compound, symmetry, system, method, remark, result, measured
CdZnMgO3, #8, -, r²SCAN+D3(BJ), doubtful, hole effective mass mh* harmonically averaged over directions 0.688 m_e, -
GeSi2O6, C2, "neutral Ge vacancy, 36-atom cell", r²SCAN+rVV10, -, total magnetic moment per cell 4 μ_B; largest local magnetic moment (spin contribution) 0.689 μ_B, -
CrF2 (chromium(II) fluoride), #14, "(010) slab, 6.9 Å thick layer", PBE+U, -, conduction band minimum below the vacuum level 4.07 eV, -
WTaN2, #25, -, DFT (PBEsol), -, cell parameter a 2.863 Å; lattice parameter b 2.888 Å; length of lattice vector c 4.998 Å, -
beta-germanium nitride, #176, "neutral N vacancy (site 2 of 2), germanium-rich, 28 atoms/cell", DFT (PBE), doubtful: it includes the strain energy of another functional's geometry, energy of formation 2.36 eV, -
Li3As (lithium arsenide), #225, -, DFT (PBE), -, calculated electronic band gap 1.15 eV, -
LuRbSe2, #166, -, DFT (PBE), -, calculated electronic band gap 2.04 eV, -
WMoS4, C2/m, "sheet, 4 layers", DFT (PBE), -, conduction band minimum below the vacuum level 4.24 eV, -
ZnSiN2, P3m1, "neutral N vacancy (next to 1 Si), under -0.75% of biaxial strain in the (0001) plane (on the ordered crystal's own axes), 36-atom cell, from the pure elements", DFT-LDA, doubtful: it includes the strain energy of another functional's geometry, energy of formation 2.40 eV, -
NbP, I41md, "(110) surface, 8.2 Å film", DFT (PBEsol), -, nearest-neighbor distance averaged over all atoms 2.460 Å; slab thickness d between the centres of the outermost atoms 7.146 Å; min. internuclear distance 2.380 Å, -
LiBSe2, #156, "(11-20) slab, 8.8 Å thick layer", HSE06@PBE, -, ionisation energy 4.95 eV, -
zincblende copper(I) chloride, #216, "(110) slab, 3.8 Å thick layer", r²SCAN+D3(BJ), -, calculated electronic band gap 1.77 eV, "bulk CuCl (zincblende, F-43m): band gap = 3.43 eV (4.2 K, direct)"